DFT results

Q: What does r2SCAN with semicore states give for the 24 Ga atoms in low-density a-InGaZnO4 (ρ = 5.24 g/cm³) (non-defective cell, melt-quench realization 1) (remark: such values missed their lab check; a learned potential made the glass)?
A: The mean size of the quadrupole coupling C_Q of ⁷¹Ga (over all) is 17.5 MHz, the mean size of the quadrupole coupling C_Q of ⁷¹Ga (over the 20 bonded to 4 O) is 17.6 MHz and the mean size of the quadrupole coupling C_Q of ⁷¹Ga (over the 4 bonded to 5 O) is 16.9 MHz.

Q: What does r2SCAN with semicore states give for the 6 Ga atoms in In-Ga-Zn oxide (amorphous, 5:1:6 metal atomic ratio) (non-defective cell, melt-quench realization 4) (remark: such values missed their lab check; a learned potential made the glass)?
A: The mean size of the quadrupole coupling C_Q of ⁷¹Ga (over all) is 17.3 MHz and the mean size of the quadrupole coupling C_Q of ⁷¹Ga (over the 5 bonded to 4 O) is 18.6 MHz.

Task: estimate the r2SCAN result for the 8 Ga atoms in In-Ga-Zn oxide (amorphous, 5:1:3 metal atomic ratio) (non-defective cell, melt-quench realization 1) (remark: such values missed their lab check; a learned potential made the glass).
Answer: mean size of the quadrupole coupling C_Q of ⁷¹Ga (over all) 16.7 MHz

Q: What does r2SCAN give for the 28 Ga atoms in In-Ga-Zn oxide (amorphous, 2:2:1 metal atomic ratio) (non-defective cell, melt-quench realization 2) (remark: such values missed their lab check; a learned potential made the glass)?
A: The mean size of the quadrupole coupling C_Q of ⁷¹Ga (over all) is 15.8 MHz, the mean size of the quadrupole coupling C_Q of ⁷¹Ga (over the 21 bonded to 4 O) is 16.6 MHz and the mean size of the quadrupole coupling C_Q of ⁷¹Ga (over the 7 bonded to 5 O) is 13.2 MHz.

Q: What does HSE06 on r2SCAN geometries give for the 18 Ga atoms in amorphous In-Ga-O with In:Ga = 3:1 (non-defective cell, melt-quench realization 4) (remark: such values missed their lab check; a learned potential made the glass)?
A: The mean size of the quadrupole coupling C_Q of ⁷¹Ga (over all) is 15.8 MHz, the mean size of the quadrupole coupling C_Q of ⁷¹Ga (over the 10 bonded to 4 O) is 15.7 MHz and the mean size of the quadrupole coupling C_Q of ⁷¹Ga (over the 7 bonded to 5 O) is 16.8 MHz.

Q: What does r2SCAN give for the 36 Ga atoms in amorphous In-Ga-O with In:Ga = 1:1 (non-defective cell, melt-quench realization 2) (remark: such values missed their lab check; a learned potential made the glass)?
A: The mean size of the quadrupole coupling C_Q of ⁷¹Ga (over all) is 17.5 MHz, the mean size of the quadrupole coupling C_Q of ⁷¹Ga (over the 16 bonded to 4 O) is 17.1 MHz and the mean size of the quadrupole coupling C_Q of ⁷¹Ga (over the 19 bonded to 5 O) is 18.3 MHz.

Task: estimate the HSE06 on r2SCAN geometries result for the 6 Ga atoms in In-Ga-Zn oxide (amorphous, 10:1:1 metal atomic ratio) (non-defective cell, melt-quench realization 2) (remark: such values missed their lab check; a learned potential made the glass).
Answer: mean size of the quadrupole coupling C_Q of ⁷¹Ga (over all) 14.0 MHz, mean size of the quadrupole coupling C_Q of ⁷¹Ga (over the 3 bonded to 4 O) 14.7 MHz and mean size of the quadrupole coupling C_Q of ⁷¹Ga (over the 3 bonded to 5 O) 13.4 MHz

Task: estimate the r2SCAN with semicore states result for the 12 Ga atoms in amorphous In-Ga-Zn oxide (In:Ga:Zn = 4:1:1) (defect-free, quenched sample 1) (remark: such values missed their lab check; a learned potential made the glass).
Answer: mean size of the quadrupole coupling C_Q of ⁷¹Ga (over all) 19.1 MHz, mean size of the quadrupole coupling C_Q of ⁷¹Ga (over the 6 bonded to 4 O) 19.2 MHz and mean size of the quadrupole coupling C_Q of ⁷¹Ga (over the 6 bonded to 5 O) 19.0 MHz